Simulation summary

PBEsol on rescaled r²SCAN geometries run on Al (Fm-3m), Cu-H pair (Cu on Al's site and interstitial H), 108-site supercell (remark: not checked against measurements; takes r2SCAN's k-mesh correction, which is too large for this functional) finished: Eb of the most stable configuration found (Eb > 0 for attraction) = 0.070 eV
r²SCAN+rVV10 run on one Pb atom on suspended single-layer 1T-PtS2 with a closest-spaced pair of V_S, one per face (remark: this method missed its lab check; the empty opening is metastable) finished: binding energy at the global-minimum site with respect to the free atom, positive if bound = 4.01 eV, saddle-point energy for passing through, measured from the free-atom limit = -2.00 eV, lowest-energy-site energy with respect to bulk lead = -0.91 eV, formation energy of the pass-through transition state, referenced to bulk Pb = 1.10 eV
PBEsol on rescaled r²SCAN geometries run on Cu (Fm-3m, No. 225), substitutional Al-Al pair on Cu sites, 108-site supercell, pair separation 2.70 Å, lattice-site separation 2.53 Å, 4 common host neighbors (remark: the same calculation in r2SCAN missed its lab check on indium's pairs in Cu and Ag) finished: binding energy Eb (positive values indicate an attractive interaction) = -0.191 eV
RPBE on r²SCAN+rVV10 geometries run on isolated Bi atom on defective free-standing ML GaS (one V_S, upper face) (remark: the same calculation in r2SCAN+rVV10 missed its lab check; may not be converged) finished: binding energy at the global-minimum site with respect to the free atom, positive if bound = 1.53 eV, saddle-point energy for passing through, measured from the free-atom limit = 2.21 eV, most favorable site energy, adatom on the perfect sheet as reference = -1.62 eV, energy at the through-sheet saddle point with respect to an adatom on the defect-free sheet = 2.12 eV
r²SCAN+rVV10 run on isolated Hf atom on suspended single-layer h-BN containing a hexavacancy (one hexagonal ring removed) (remark: this method missed its lab check) finished: binding energy at the global-minimum site with respect to the free atom, positive if bound = 8.46 eV, lowest-energy-site energy with respect to bulk hafnium = -1.77 eV, most favorable site energy, adatom on the perfect sheet as reference = -7.59 eV
RPBE on r²SCAN+rVV10 geometries run on one Sb atom on free-standing monolayer h-BN with a four-atom hole (one N and its three neighbours) whose 6 rim atoms each carry one H (remark: the same calculation in r2SCAN+rVV10 missed its lab check) finished: binding energy at the global-minimum site with respect to the free atom, positive if bound = -0.09 eV, saddle-point energy for passing through, measured from the free-atom limit = 2.66 eV, most favorable site energy, adatom on the perfect sheet as reference = -0.02 eV, energy at the through-sheet saddle point with respect to an adatom on the defect-free sheet = 2.54 eV
rev-vdW-DF2 on r²SCAN+rVV10 geometries run on one Sn atom on suspended single-layer 1T-TiS2 with a closest-spaced pair of V_S, one per face (remark: the same calculation in r2SCAN+rVV10 missed its lab check; includes a lasting relaxation of the sheet; the empty opening is metastable) finished: binding energy at the global-minimum site with respect to the free atom, positive if bound = 3.35 eV, saddle-point energy for passing through, measured from the free-atom limit = -1.76 eV, most favorable site energy, adatom on the perfect sheet as reference = 0.17 eV, energy at the through-sheet saddle point with respect to an adatom on the defect-free sheet = 1.76 eV
PBEsol on rescaled r²SCAN geometries run on Ru (P63/mmc), H-H pair (interstitial H), 96-site supercell, 2.25 Å apart, sharing 3 host neighbours, each H beside 6 Ru (remark: not checked against measurements) finished: binding energy Eb (positive values indicate an attractive interaction) = -0.030 eV